First-principles data

## AlCo in P4/mmm
LDA results
remark: doubtful: the cell and its end members may not have kept one structure
mixing energy relative to Al and Co in the Fm3̄m structure: -704.9 meV per atom